r²SCAN+rVV10 predicts that orthorhombic antipolar HfO2 (space group No. 61, Pbca) containing gadolinium on 6.25% of its cation sites and charge-balancing oxygen vacancies on 1.56% of its O sites (epitaxially strained to the (001) plane of the polar phase at +2% biaxial strain, in its own lowest-energy orientation, single Hf30Gd2O63 SQS) has an effective coordination number of Gd of 6.9, a mean bond length of Gd of 2.331 Å, an effective coordination number of Hf of 6.6, a mean bond length of Hf of 2.140 Å, an effective coordination number of O of 3.4 and a mean bond length of O of 2.145 Å.
r²SCAN ΔSCF on r²SCAN+rVV10 geometries predicts that an N atom (in C8H27HfN4; bonded to H, 2 C and Hf; donating an H bond to O; one of 3 alike) of reacted Hf(NMe2)4 (turned into C8H27HfN4 (with H3 from the slab, on O)) on TiN(111) with a complete O monolayer at the would-be N positions and 1/3 ML of H bound to O (coverage 0.62 × 10¹⁴ cm⁻²) (remark: its lab check passed, but had no case like this; an idealized termination; other products may be lower; the hole is probably overscreened in this small cell) has a core-level N 1s binding energy (from the Fermi level, calibrated to one measured line) of 400.98 eV, a core-level N 1s binding-energy shift (relative to the substrate's own line) of 3.76 eV and a final-state (screening) part of the N 1s shift (relative to the substrate's own line) of 1.87 eV.
DFT-r2SCAN predicts that Al substituting for Cu at the coincidence interface of Al-terminated θ-CuAl2(001) with Ta-terminated WC-type TaN(0001) (antisite replacing Cu, d = 3.1 Å from the interface plane, antisite density 1/1.08 nm⁻², coincidence cell 3:15, twist 15°, ε(TaN) = 0.1%, -3.7%) (remark: not checked against measurements; an idealized interface, with no sites tried inside the TaN) has a segregation energy from a substitutional site in bulk CuAl2 (negative if bound) of -0.24 eV.
transition-state theory on r²SCAN on r²SCAN+rVV10 geometries gives one HCl molecule in amorphous GeS2 (remark: not checked against measurements; a learned potential made the glass; may hold only below about 10^4 Pa; for the intact gas, which may also react with the glass; may be too low, as a cell with no path isn't counted; uncertain by an order of magnitude or more; a real film may be far more permeable; in some cells the top is approximate, as no saddle converged) a log10 of the permeability in mol/(m s Pa) (dilute gas, 25 °C, median over 4 cells) of -26.6.
PBEsol ΔSCF on r²SCAN+rVV10 geometries gives a Ru atom (in C7H9Ru; bonded to 5 C, and to 4 Ir of the surface) of the adsorbed product of the step Ru(EtCp)2 → Ru(EtCp)* + EtCp* on bare Ir(111) surface (coverage 0.98 × 10¹⁴ cm⁻²) (remark: its lab check passed, but had no case like this; its calibration, in a metal, may not carry over; the product may have lower forms; less sure for a transition metal in a compound) a core-level Ru 3d5/2 binding energy (from the Fermi level, calibrated to one measured line) of 279.65 eV.
optB88-vdW on rev-vdW-DF2 geometries predicts that an ordered monolayer of the phosphonic acid C18H39O3P (R-PO(OH)2 → RPO3H* + ½ H2, R = octadecyl) on clean nickel (111) surface (areal density 3.85 nm⁻², 1-molecule supercell) (remark: not checked against measurements; uncertain by about 0.2 μB) has a change in the ferromagnetic slab's spin moment on coating of 0.1 μB per molecule.
DFT-r2SCAN gives an In atom (bonded to 5 O; 2.31 Å from the defect) at an O vacancy (charge +2; the missing O was bonded to 3 In and 1 Zn; nearest metals In at 2.2 Å, In at 2.3 Å, Zn at 2.7 Å, In at 2.7 Å and In at 3.4 Å) in amorphous InZnO_x (In/Zn = 5/1) (remark: not checked against measurements; a learned potential made the glass; without the cell's charged background, about 0.2 eV higher per unit of positive charge; with the core hole its sign may differ) an initial-state In 1s binding-energy shift (relative to its element's mean in the defect-free film) of 0.20 eV and an initial-state In 1s binding-energy shift (relative to the same atom without the defect) of 0.00 eV.
RPBE//rev-vdW-DF2 predicts that the reaction Ni(CH2CHCH2)(Cp)* → Ni(Cp)* + CH2CHCH2* on Ni/Si-terminated NiSi(111) precovered with 7.8 Ni per nm² (periodic surface cell of 1.16 square nanometres) (remark: the barrier may be far too high, as the top wasn't joined to the reactant; a lower path, on which other bonds change too, may exist; no saddle, as the path falls straight to the products; the top lies below the separated reactants or products) has an energy of the proposed path's top relative to the gas-phase reactant of -1.54 eV.
PBE0-D3(BJ)//ωB97X-D3(BJ) predicts that the gas-phase ion-pair formation e⁻ + ScCl3(NMe3) → ScCl2(NMe3)⁺ + Cl⁻ + e⁻ (remark: not checked against measurements) has a thermochemical threshold energy at 0 K of 7.66 eV.
DFT-r2SCAN predicts that an O atom (bonded to 2 In and 2 Zn; 3.54 Å from the defect) at an O vacancy with one H 2.5 Å away (charge -1; as H on metal; the missing O was bonded to 2 In, 1 Ga and 1 Zn; the metals nearest to the vacant site are In at 1.8 Å, In at 1.9 Å, In at 2.7 Å, In at 3.3 Å and Ga at 3.6 Å) in amorphous In-Ga-Zn-O (In:Ga:Zn = 5:1:3) (remark: such values missed their lab check; a learned potential made the glass; it may ionize in a larger cell; metals trap two of the electrons, and in HSE06 such forms are almost never as stable as charge +1) has a quadrupole coupling C_Q of ¹⁷O of -2.25 MHz and a field-gradient asymmetry η of 0.80.
r²SCAN on r²SCAN+rVV10 geometries predicts that reacted PCl3 (split into Cl2P (on Si) and Cl (on Si)) on Si(100)-(2×1):H,OH with one of each on every dimer and all OH along the same edge of the row (coverage 0.85 × 10¹⁴ cm⁻²) (remark: the surface is metastable, as it has a lower form; other products may be lower) has a shift of the vacuum level by the adsorbate (relative to the adsorbate-free surface) of 0.44 eV.
RPBE predicts that a lone Au ad-atom on Cu(110) (remark: the same calculation in r2SCAN+rVV10 missed its lab check on metal adatoms) has an adsorption energy from the free atom (negative if bound) of -2.838 eV.
LAK on r²SCAN geometries gives an O atom (bonded to 3 In and 1 Zn; 3.89 Å from the defect) at an O vacancy holding one H (charge -1; as H on metal; the missing O was bonded to 1 In, 1 Ga and 1 Zn; nearest metals Ga at 1.7 Å, In at 2.2 Å, Zn at 2.4 Å, Zn at 3.1 Å and Zn at 3.2 Å) in amorphous In-Ga-Zn-O (In:Ga:Zn = 1:1:2) (remark: such values missed their lab check; a learned potential made the glass; it may ionize in a larger cell; metals trap two of the electrons, and in HSE06 such forms are almost never as stable as charge +1) a quadrupole coupling C_Q of ¹⁷O of 2.62 MHz.
r²SCAN+rVV10 gives a shorted capacitor of polar (Pca21) Hf0.5Zr0.5O2 (001) between W(110) electrodes (8 cation planes thick, ordered alloy, bcc W strained to fit the film, abrupt single-domain model, polarization counted from cubic fluorite, with Mg in place of all the outermost cations and 1 O removed for each outermost cation at its top interface, polarized toward the top interface, at the interface that the polarization points toward) (remark: not checked against measurements; the film became distorted at an interface; the film reconstructed here) a distance from the film's outermost cations to the electrode's first plane of 2.80 Å, a buckling of the electrode's first plane of 0.12 Å and a Bader charge of the nearer half of the electrode of -3.00 e/nm².
DD-r²SCAN gives a Mg_Si-Ti_Si pair in β-N4Si3 (P6_3/m) (total magnetization (μB): 0 for q = -2, 1 for q = -3) (remark: the pair isn't bound at some charges; such values missed their lab check) an emission width at 0 K (electron capture at charge -2) of 0.60 eV and an emission width at 0 K (hole capture at charge -3) of 0.61 eV.
LAK ΔSCF on r²SCAN geometries predicts that an O atom (bonded to 2 W at 2.02 to 2.12 Å, 1 Zr at 2.17 Å and 1 La at 2.49 Å; bonded to the added La; 1.4 Å outside the electrode's outer plane that the polarization points towards) at La on Zr's site (2.7 Å into the orthorhombic Hf0.5Zr0.5O2 from the electrode's outer plane that the polarization points towards) in a stack of orthorhombic Hf0.5Zr0.5O2 capacitor with W(001) electrodes and 6.0 excess oxygen atoms per nm² (remark: atoms' shifts narrowly missed their lab check; one small model of the interface; the stack has a lower, rebuilt form; includes a wider rearrangement of the stack) has a core-level O 1s binding-energy shift (relative to the same atom without the defect) of -0.43 eV.
DFT-PBEsol predicts that the step along [0001] on the (10-10) surface of Co (P63/mmc) (unreconstructed, terrace ending in a close pair of planes, one layer high, from the vicinal (3-1-20) surface with terraces 6.1 Å wide, lowest-energy edge termination in PBEsol, whose least coordinated atom is Co with 7 neighbours) has a lowering of the step energy by relaxation (per period) of 53 meV, a number of missing neighbours per period (within 2.92 Å, beyond the terraces') of 3, a step period of 3.96 Å and a step height of 2.13 Å.
PW6B95-D3(BJ)//ωB97X-D3(BJ) gives an intermediate of the gas-phase oxidative addition Ru(acac)2(CO) + HI → RuH(acac)2I(CO) (singlet, with both the old and the new bonds; acac: acetylacetonate) (remark: not checked against measurements) an enthalpy at 298 K relative to the separated reactants of -35.9 kJ/mol.
DD-PBE0 on HSE06 geometries gives Ca_Sn in rutile O2Sn (P4_2/mnm) (charge +1, spin 3/2, about Cs symmetry, nucleus: Sn with 6 O at 1.99 to 2.15 Å, 2.15 Å from the atom with the most spin) (remark: the ground state is unsure) a net spin on the atom (in its Voronoi cell) of -0.006 electrons.
PBE0-D3(BJ)//ωB97X-D3(BJ) predicts that the gas-phase dissociative ionization e⁻ + In(OH)(Me-amd)2 → In(Me-amd)2 + OH⁺ + 2 e⁻ (Me-amd: N,N'-dimethylacetamidinato) (remark: not checked against measurements) has a thermochemical threshold energy at 0 K of 16.74 eV.
DD-PBE0 on HSE06 geometries predicts that Ni on La's site in hexagonal La2O3 (P-3m1) (charge +1, spin 2, about Cs symmetry, nucleus: Ni with 4 O at 1.86 to 1.93 Å, part of the defect and with the most spin) (remark: a lower, rearranged state exists) has a net spin on the atom (in its Voronoi cell) of 2.055 electrons.
r²SCAN on HSE06 geometries predicts that a P_Si-P_Si pair in zircon-type O4SiZr (charge +1, spin 1/2, about Cs symmetry, nucleus: O with 1 P at 1.55 Å and 2 Zr at 2.24 to 2.33 Å, 4.37 Å from the atom with the most spin, mean of 2 alike) (remark: this charge is never the stable one; in a test radical the isotropic part was over 25% off the all-electron value) has an isotropic ¹⁷O hyperfine coupling a of -5.79 MHz and an axial ¹⁷O hyperfine coupling b (A∥ = a + 2b) of -0.18 MHz.
HSE06 on r²SCAN geometries predicts that an In atom (bonded to 5 O; 2.50 Å from the defect) at an O vacancy with one H 2.8 Å away (charge -1; as H on metal; the missing O was bonded to 3 In and 1 Ga; the metals nearest to the vacant site are Ga at 1.4 Å, In at 2.0 Å, In at 2.5 Å, In at 3.6 Å and Ga at 3.9 Å) in amorphous In-Ga-Zn oxide (In:Ga:Zn = 3:1:1) (remark: such values missed their lab check, which had only other elements; a learned potential made the glass; metals trap two of the electrons, and in HSE06 such forms are almost never as stable as charge +1) has a quadrupole coupling C_Q of ¹¹⁵In of -225 MHz.
DFT-r2SCAN predicts that an O atom (bonded to 3 In and 1 Ga at 1.88 to 2.57 Å) in amorphous In-Ga-Zn-O (In:Ga:Zn = 4:1:1) (undefected host, quenched structure no. 5) (remark: such values missed their lab check; a learned potential made the glass) has a quadrupole coupling C_Q of ¹⁷O of -3.15 MHz and a field-gradient asymmetry η of 0.80.